Q: What does DFT (PBEsol) give for AlB2-type zirconium diboride (sheared by +2.25% between the [11-20] and [1-100] axes)?
A: The minimum optical phonon frequency ω_min at the Γ point (imaginary modes negative) is 453.8 cm⁻¹.

Task: estimate the DFT (PBEsol) result for tetragonal ordered MgSe0.5Te0.5 (#122) (under biaxial strain of -1.5% in the (100) plane).
Answer: minimum optical phonon frequency ω_min at the Γ point (imaginary modes negative) 57.76 cm⁻¹, Tr(κ_L)/3 at room temperature 6.585 W m⁻¹ K⁻¹, lattice thermal conductivity perpendicular to the c axis at room temperature 6.658 W m⁻¹ K⁻¹, c-axis lattice thermal conductivity at room temperature 6.439 W m⁻¹ K⁻¹ and average κ_L at room temperature (isotopically pure) 6.791 W m⁻¹ K⁻¹

Task: estimate the MACE-MPA-0+D3(BJ) (machine-learned potential) result for YPO2S (P3m1) (remark: doubtful: it relaxed to a cell whose proportions differ from the given one's by over 8%).
Answer: minimum optical phonon frequency ω_min at the Γ point (imaginary modes negative) -318.7 cm⁻¹

Task: estimate the MACE-MPA-0 (machine-learned potential) result for monoclinic ordered Hf0.5Ti0.5WSi2 (#6) (remark: doubtful: it relaxed to a cell whose proportions differ from the given one's by over 8%).
Answer: minimum optical phonon frequency ω_min at the Γ point (imaginary modes negative) 73.86 cm⁻¹

Q: What does r2SCAN meta-GGA give for trigonal Cs2LiInF6 (#164) (sheared by +0.75% between the [11-20] and [0001] axes)?
A: The minimum optical phonon frequency ω_min at the Γ point (imaginary modes negative) is 44.21 cm⁻¹.

Task: estimate the r2SCAN+D3(BJ) result for NaRa2O6Cl (Fm-3m).
Answer: minimum optical phonon frequency ω_min at the Γ point (imaginary modes negative) 101.0 cm⁻¹, direction-averaged optical dielectric constant 3.675, directionally averaged long-wavelength refractive index 1.917 and birefringence (n_e − n_o) 0.000

Q: What does SevenNet-l3i5 (machine-learned potential) give for trigonal GaB3As4 (#164)?
A: The minimum optical phonon frequency ω_min at the Γ point (imaginary modes negative) is -62.48 cm⁻¹.

Task: estimate the r2SCAN meta-GGA result for orthorhombic TiCrSi4C6 (#25).
Answer: minimum optical phonon frequency ω_min at the Γ point (imaginary modes negative) 122.4 cm⁻¹

Q: What does HSE06+D3(BJ) give for triclinic AsPO2F6 (#2) (at 4 GPa)?
A: The minimum optical phonon frequency ω_min at the Γ point (imaginary modes negative) is 54.96 cm⁻¹.

Task: estimate the MACE-MPA-0 (machine-learned potential) result for cubic MgZrFe4 (#216).
Answer: minimum optical phonon frequency ω_min at the Γ point (imaginary modes negative) 152.0 cm⁻¹

Task: estimate the r2SCAN meta-GGA result for AgAlS2 (R-3m) (-2.4% uniaxial strain along [1-100]).
Answer: minimum optical phonon frequency ω_min at the Γ point (imaginary modes negative) 65.82 cm⁻¹

Task: estimate the DFT (PBEsol) result for L12-ordered CoPt3.
Answer: minimum optical phonon frequency ω_min at the Γ point (imaginary modes negative) 121.1 cm⁻¹

Q: What does r2SCAN meta-GGA give for tetragonal WRu2Ni (#123) (uniaxial [001] strain of -1%)?
A: The minimum optical phonon frequency ω_min at the Γ point (imaginary modes negative) is 116.1 cm⁻¹.

Q: What does DFT (PBEsol) give for tetragonal RuRh2Zn (#119)?
A: The minimum optical phonon frequency ω_min at the Γ point (imaginary modes negative) is 166.8 cm⁻¹, the ρ_ab (phonon-limited, 300 K) is 12.90 μΩ-cm, the phonon-limited resistivity along the c axis at room temperature is 26.62 μΩ-cm, the total EPC strength λ is 0.361 and the electron mean free path (EMFP) at room temperature is 5.185 nm.

Task: estimate the DFT (PBEsol) result for triclinic ordered Cd0.5Hg0.5InF5 (#2).
Answer: minimum optical phonon frequency ω_min at the Γ point (imaginary modes negative) 47.41 cm⁻¹, direction-averaged optical dielectric constant 2.611 and directionally averaged long-wavelength refractive index 1.616

Task: estimate the HSE06 hybrid DFT result for orthorhombic MoRh2 (#71).
Answer: minimum optical phonon frequency ω_min at the Γ point (imaginary modes negative) 136.8 cm⁻¹

Task: estimate the PET-OMat-S (machine-learned potential) result for tetragonal Gd2AsN (#123).
Answer: minimum optical phonon frequency ω_min at the Γ point (imaginary modes negative) -190.8 cm⁻¹

Q: What does rVV10 give for rhombohedral Pb2SnBr6 (#166) (at 2 GPa)?
A: The minimum optical phonon frequency ω_min at the Γ point (imaginary modes negative) is 24.92 cm⁻¹.

Task: estimate the DFT (PBEsol) result for trigonal TaSi3C4 (#156).
Answer: minimum optical phonon frequency ω_min at the Γ point (imaginary modes negative) 83.02 cm⁻¹

Q: What does DFT (PBEsol) give for orthorhombic ordered Mg0.2Cd0.8S0.4Se0.6 (#44) (+3% equibiaxial strain in (001), other strain components zero)?
A: The minimum optical phonon frequency ω_min at the Γ point (imaginary modes negative) is 38.16 cm⁻¹.

Q: What does HSE06 hybrid DFT give for Zr2TiCu (P4/mmm) (+3% biaxial strain in the (100) plane)?
A: The minimum optical phonon frequency ω_min at the Γ point (imaginary modes negative) is 107.8 cm⁻¹.

Q: What does r2SCAN meta-GGA give for tetragonal BaSrCa2Sb2O (#107) (under biaxial strain of -2.4% in the (001) plane)?
A: The minimum optical phonon frequency ω_min at the Γ point (imaginary modes negative) is 65.28 cm⁻¹.

Task: estimate the DFT (PBEsol) result for rhombohedral Ba2BiSbO6.
Answer: minimum optical phonon frequency ω_min at the Γ point (imaginary modes negative) 19.98 cm⁻¹, direction-averaged optical dielectric constant 5.517, directionally averaged long-wavelength refractive index 2.349 and birefringence (n_e − n_o) -0.054

Task: estimate the DFT (PBEsol) result for hexagonal Mg3Ru (#194).
Answer: minimum optical phonon frequency ω_min at the Γ point (imaginary modes negative) 76.59 cm⁻¹, ρ_ab (phonon-limited, 300 K) 39.67 μΩ-cm, phonon-limited resistivity along the c axis at room temperature 20.99 μΩ-cm, total EPC strength λ 0.411 and electron mean free path (EMFP) at room temperature 5.663 nm

Task: estimate the HISS result for rhombohedral caesium dichlorobromide (#166).
Answer: minimum optical phonon frequency ω_min at the Γ point (imaginary modes negative) 49.98 cm⁻¹

Task: estimate the PET-OMat-S (machine-learned potential) result for tetragonal LaAu2ZnAl (#119).
Answer: minimum optical phonon frequency ω_min at the Γ point (imaginary modes negative) 51.95 cm⁻¹

Task: estimate the DFT (PBEsol) result for rhombohedral CaHOF (#160) (+1.6% equibiaxial strain in (0001), other strain components zero).
Answer: minimum optical phonon frequency ω_min at the Γ point (imaginary modes negative) 219.0 cm⁻¹, direction-averaged optical dielectric constant 2.296, directionally averaged long-wavelength refractive index 1.515 and birefringence (n_e − n_o) -0.062

Task: estimate the AM05 result for tetragonal Li2ScGaS4 (#82).
Answer: minimum optical phonon frequency ω_min at the Γ point (imaginary modes negative) 105.0 cm⁻¹

Q: What does HSE06 hybrid DFT give for orthorhombic CaPtPb2O6 (#65)?
A: The minimum optical phonon frequency ω_min at the Γ point (imaginary modes negative) is 76.58 cm⁻¹.

Q: What does SevenNet-l3i5 (machine-learned potential) give for tetragonal MgAg2SiS4 (#121)?
A: The minimum optical phonon frequency ω_min at the Γ point (imaginary modes negative) is 47.65 cm⁻¹.

Task: estimate the DFT (PBEsol) result for orthorhombic Fe5Co (#65).
Answer: minimum optical phonon frequency ω_min at the Γ point (imaginary modes negative) 181.0 cm⁻¹

Task: estimate the WC result for tetragonal In2SbTe (#123).
Answer: minimum optical phonon frequency ω_min at the Γ point (imaginary modes negative) 23.69 cm⁻¹